α-cristobalite SiO2(101) with 4.9 F per nm², then modified (O replaced by 2 F: 3.7 per nm²), recoil ejection of SiF3 from the surface, single trajectory, recoil energy 10.96 eV, whole SiF3 group kicked along the outward surface normal, 1 Si–O bond to the surface, group's Si atom 1.02 Å below the topmost atom, 1.63 nm² cell, 0 K; r²SCAN molecular dynamics; ΔPE at 192.45 fs: 8.49 eV; ΔPE at 240.45 fs: 8.23 eV
Mo(110) without adsorbates, one impact of a neutral 25 eV Ar atom, normally incident on a substrate at 0 K, aimed 0.1 Å off the outermost molybdenum atom, along a line 0.10 Å from top-layer molybdenum and 1.47 Å from molybdenum 2.1 Å beneath the top, depths from the outermost substrate atom, negative on the vacuum side; r²SCAN molecular dynamics (remark: one trajectory, not a mean); ΔPE at 41.7 fs: 4.91 eV; ΔPE at 53.7 fs: 9.13 eV; ΔPE at 65.3 fs: 8.05 eV; ΔPE at 76.8 fs: 10.30 eV; ΔPE at 120.3 fs: 14.58 eV; ΔPE at 330.8 fs: 8.83 eV
TiN(100) slab, bare before N was replaced by 2 O at 2.8 per nm², recoil ejection of TiO3 from the surface, single trajectory, E_recoil = 19.26 eV, TiO3 with its bridging ligands kicked collectively along the outward normal, 3 Ti–N + 8 O–Ti bonds to the surface, Ti depth 1.64 Å below the top atom, cell area 0.71 nm², 0 K; r²SCAN molecular dynamics; ΔPE at 98.7 fs: 15.30 eV; ΔPE at 127.68 fs: 16.70 eV; ΔPE at 161.36 fs: 16.66 eV
fluorinated anatase TiO2(001), with 4.7 terminal F per nm², recoil ejection of O from the surface, O atom 1.90 Å below the topmost atom, with 3 O-Ti bonds to the surface, 13.44 eV recoil along the outward surface normal, 1.28 nm² cell, 0 K, single trajectory; r²SCAN molecular dynamics; ΔPE at 4.3 fs: 1.18 eV; ΔPE at 8.93 fs: 3.57 eV; ΔPE at 13.35 fs: 5.88 eV; ΔPE at 19.82 fs: 7.29 eV; ΔPE at 27.53 fs: 7.81 eV; ΔPE at 36.82 fs: 8.75 eV
Si3N4 (amorphous, rearranged, with NH2 and NH), one impact of a neutral 25 eV O atom, incidence along the surface normal, impact parameter 1.12 Å with respect to N at 4.2 Å depth and 0.41 Å with respect to Si at 5.2 Å depth, surface temperature 0 K, depth counted downward from the top host atom; r²SCAN molecular dynamics (remark: one trajectory, not a mean; a learned potential made the glass); ΔPE at 0.5 fs: -0.08 eV; ΔPE at 4.1 fs: -0.13 eV; ΔPE at 7.8 fs: -0.19 eV; ΔPE at 11.4 fs: -0.22 eV; ΔPE at 15 fs: -0.26 eV; ΔPE at 18.6 fs: -0.42 eV
clean Cu(110) surface after addition of 11.2 Cl/nm², recoil ejection of Cl from the surface, outward normal impulse on an outermost chlorine atom bound to the surface via 2 copper neighbors, recoil energy 4.817 eV, one trajectory in a 0.72 nm² simulation cell at 0 K; r²SCAN molecular dynamics; ΔPE at 103.72 fs: 3.14 eV
monolayer graphene in vacuum, one impact of a neutral 25 eV Ar atom, incident along the normal, aimed at a point 0.1 Å from the highest C atom, on a line that passes 0.10 Å from C at the top and 1.36 Å from C at the top, slab at 0 K, depths below the host's highest atom, negative above it; r²SCAN molecular dynamics (remark: one trajectory, not a mean); ΔPE at 1.2 fs: -0.03 eV; ΔPE at 7.1 fs: 0.19 eV; ΔPE at 13.1 fs: 2.19 eV; ΔPE at 19.8 fs: 9.42 eV; ΔPE at 23.1 fs: 12.49 eV; ΔPE at 33.3 fs: 14.22 eV
fluorinated monoclinic HfO2(-111), with 18.3 F per nm², one impact of a neutral 50 eV Ar atom, incident along the normal, on a line that passes 1.88 Å from F 1.8 Å above the top and 1.18 Å from F 1.2 Å above the top, slab at 0 K, depths below the host's highest atom, negative above it; r²SCAN molecular dynamics (remark: one trajectory, not a mean); ΔPE at 0.8 fs: -0.01 eV; ΔPE at 5 fs: 0.11 eV; ΔPE at 9.2 fs: 1.19 eV; ΔPE at 13.5 fs: 6.15 eV; ΔPE at 18.3 fs: 12.73 eV; ΔPE at 23.7 fs: 10.33 eV
Si(111)-H (one H per top Si atom) with Br substituted for H at 5.2 nm⁻², one impact of a neutral 25 eV Ar atom, along the normal, straight-in line passing 0.73 Å from Br (z = +2.2 Å) and 0.72 Å from Si (z = 0), z from the top, slab at 0 K, depth convention positive below the host's highest atom; r²SCAN molecular dynamics (remark: one trajectory, not a mean); ΔPE at 39.4 fs: 3.96 eV; ΔPE at 49.8 fs: 5.71 eV; ΔPE at 62.9 fs: 6.65 eV; ΔPE at 76.1 fs: 7.64 eV; ΔPE at 87.1 fs: 9.43 eV; ΔPE at 98.1 fs: 10.95 eV
bare MgO(100), recoil ejection of O from the surface, kick 50° from the outward normal at a random open azimuth to the O atom, which has 5 O-Mg bonds to the surface and is outermost, 1.41 nm² cell at 0 K, one trajectory after a recoil of 13.41 eV; r²SCAN molecular dynamics; ΔPE at 6.56 fs: 2.38 eV; ΔPE at 13.24 fs: 4.69 eV; ΔPE at 19.88 fs: 5.80 eV; ΔPE at 26.22 fs: 6.99 eV; ΔPE at 34.51 fs: 8.38 eV; ΔPE at 43.84 fs: 8.97 eV
GaAs(110) surface without adsorbates, recoil ejection of As from the surface, 10.06 eV recoil of the topmost As atom (3 As-Ga bonds to the surface) at 50° to the outward normal, random open azimuth, 1.35 nm² supercell, 0 K, one trajectory; r²SCAN molecular dynamics; ΔPE at 139.68 fs: 5.55 eV; ΔPE at 175.7 fs: 5.94 eV
bare W(110), one impact of a neutral 5 eV Cl atom, incident along the normal, on a line that passes 0.87 Å from W at the top and 0.84 Å from W 2.1 Å below the top, slab at 0 K, depths below the host's highest atom, negative above it; r²SCAN molecular dynamics (remark: the total energy wasn't well conserved; one trajectory, not a mean); ΔPE at 1.3 fs: -1.73 eV; ΔPE at 11.4 fs: -2.75 eV; ΔPE at 20.9 fs: -3.48 eV; ΔPE at 32.9 fs: 1.97 eV; ΔPE at 34.9 fs: 2.29 eV; ΔPE at 46.4 fs: -3.22 eV
Al(100) without adsorbates, one impact of a neutral 25 eV Ar atom, projectile launched perpendicular to the surface, aimed to miss one top-layer aluminum atom by 1.06 Å and another by 1.96 Å, 0 K target, depths taken from the highest host atom, negative above it; r²SCAN molecular dynamics (remark: one trajectory, not a mean); ΔPE at 36 fs: 8.09 eV; ΔPE at 49.9 fs: 12.09 eV; ΔPE at 131.7 fs: 11.52 eV; ΔPE at 201.9 fs: 8.37 eV; ΔPE at 229.1 fs: 7.25 eV; ΔPE at 283.7 fs: 6.47 eV
reconstructed OH-terminated a-InGaZnO4 surface, recoil ejection of OH from the surface, OH launched as a whole with 5.342 eV along the outward normal, its O having 2 bonds to surface Zn and lying 0.61 Å below the outermost atom, 1.16 nm² surface cell, T = 0 K, single trajectory; r²SCAN molecular dynamics (remark: a learned potential made the glass); ΔPE at 7.12 fs: 0.96 eV; ΔPE at 15.27 fs: 2.35 eV; ΔPE at 24.27 fs: 3.37 eV; ΔPE at 37.77 fs: 4.24 eV; ΔPE at 52.77 fs: 4.51 eV; ΔPE at 72.27 fs: 4.72 eV